Simulation summary

Crystal  Symmetry  System  Functional  Remark  Result
GaAl3P2Sb2  P-4m2  +2% uniaxial deformation along [001]  DFT-PBEsol  -  E_strained − E_unstrained 1.891 meV per atom; uniaxial tensile stress (negative in compression) 1.278 GPa
Ce2N2Se  P-3m1  -3% biaxial strain in the (0001) plane  hybrid DFT (HSE06)  -  V/N 17.6 Å³/atom
MoFe2AlN  P4/mmm  -  DFT (r2SCAN)  -  magnetic moment per atom 0.81 μB/atom
Al3N2P  P3m1  +4.5% [0001]/[11-20] shear strain  DFT (r2SCAN)  -  average distance from each atom to its closest neighbor 1.962 Å; minimum first-shell coordination distance d_min of N 1.887 Å; distance from N to its farthest first-shell neighbor 2.002 Å
Ruddlesden–Popper Sr3Ti2O7  I4/mmm  -  hybrid DFT (HSE06)  -  heat of formation -3.22 eV/atom
tetragonal TaNi3  -  biaxially strained by -1.2% in the (100) plane  DFT-PBEsol  without LO-TO splitting  ω_max(Γ) 258 cm⁻¹
LaIrH6  R-3m  -  DFT-PBEsol  -  V/N 9.0 Å³/atom
BaSrCa2Sb2O  I4mm  -2.4% biaxial strain in the (001) plane  DFT (r2SCAN)  -  softest optical mode frequency at q = 0 (negative if unstable) 65.28 cm⁻¹
ZnAl2Se3Te  P1  -  PET-OMAD-S (machine-learned potential)  -  K0 39 GPa
VNbAs2P2  Cm  -  DFT-PBEsol  -  K0 149 GPa
HgCd4STe4  R3m  biaxially strained by +1.6% in the (0001) plane  MACE-MPA-0 (machine-learned potential)  -  E_strained − E_unstrained 3.579 meV per atom; mean in-plane normal stress in the tension-positive convention 1.014 GPa
TaNbCo6  Fm-3m  -  hybrid DFT (HSE06)  -  V/N 11.5 Å³/atom